β-SrHN (010) (9.7 Å film) was studied in LDA (remark: doubtful: it includes the strain energy of another functional's geometry), where its surface energy equals 1.01 J/m2. Within CHGNet 0.3.0 (machine-learned potential), the (110) surface of GaVO4 (Cmcm) (13.8 Å film) is found to have a surface energy of 1.27 J/m2. Hf2N (010) (Pnnm) (10.9 Å film) was studied in optB88-vdW (remark: doubtful: it includes the strain energy of another functional's geometry), where its surface energy equals 2.69 J/m2. Within HISS, ScTa4Fe5 (110) (P4/mmm) (8.6 Å film) (remark: doubtful: it includes the strain energy of another functional's geometry) is found to have a surface energy of 2.32 J/m2. Mo2Zn (10-10) (P-3m1) (19.1 Å film) was studied in LDA (VWN) (remark: doubtful: it includes the strain energy of another functional's geometry), where its surface energy equals 3.25 J/m2. Within N12, TiNbO4 (100) (Pmma) (5.8 Å film) (remark: doubtful: it includes the strain energy of another functional's geometry) is found to have a surface energy of 0.18 J/m2. The (110) surface of ScIrCoSn (F-43m) (4.4 Å film) was studied in r²SCAN+rVV10 (remark: doubtful: it includes the strain energy of another functional's geometry), where its surface energy equals 1.76 J/m2. The (010) surface of ZrNbNiP (P21/m) (8.9 Å film) was studied in r2SCAN, where its surface energy equals 2.41 J/m2. Within PBEsol, Sn2HgBi2 (100) (P-1) (4.4 Å film) is found to have a surface energy of 0.39 J/m2. Within SevenNet-l3i5 (machine-learned potential), U4ReOsAl6 (10-10) (P-3m1) (13.6 Å film) is found to have a surface energy of 1.16 J/m2. CdZn3S4 (010) (Cm) (5.8 Å film) was studied in PBEsol, where its surface energy equals 0.46 J/m2. Within HSE06, the (001) surface of K2TlCl3 (Immm) (20.0 Å film) is found to have a surface energy of 0.26 J/m2. The (11-20) surface of NaCuBrI (P3m1) (8.7 Å film) was studied in r2SCAN, where its surface energy equals 0.13 J/m2. The (001) surface of WV2O6 (P42/mnm) (17.2 Å film) was studied in r2SCAN (remark: doubtful: it includes the strain energy of another functional's geometry), where its surface energy equals 1.74 J/m2. Ca4Au2Ge (10-11) (R-3m) (8.6 Å film) was studied in r2SCAN, where its surface energy equals 0.72 J/m2. Pr2O2Te (101) (I4/mmm) (3.8 Å film) was studied in r2SCAN, where its surface energy equals 0.58 J/m2. TaW4Mo (11-20) (P-3m1) (11.2 Å film) was studied in WC (remark: doubtful: it includes the strain energy of another functional's geometry), where its surface energy equals 3.39 J/m2. Within HSE06, Zr3Au (110) (P4/mmm) (9.0 Å film) (remark: doubtful: it includes the strain energy of another functional's geometry) is found to have a surface energy of 1.70 J/m2. Within PET-OMat-S (machine-learned potential), the (100) surface of LaRhNiP2 (P4/nmm) (12.2 Å film) is found to have a surface energy of 1.01 J/m2. Ca3MgIn (001) (Cmcm) (10.9 Å film) was studied in PBEsol, where its surface energy equals 0.65 J/m2. The (11-20) surface of Y4PdCu2Zn (R-3m) (12.2 Å film) was studied in PBEsol, where its surface energy equals 1.20 J/m2. Within r2SCAN, Au4Ag (110) (C2/m) (3.4 Å film) is found to have a surface energy of 1.16 J/m2. Cs3Cl2Br (11-20) (P-3m1) (9.9 Å film) was studied in PBEsol+D3(BJ) (remark: doubtful: it includes the strain energy of another functional's geometry), where its surface energy equals 0.29 J/m2. Within HSE06, PdTe (11-20) (R3m) (11.0 Å film) (remark: doubtful: it includes the strain energy of another functional's geometry) is found to have a surface energy of 0.35 J/m2.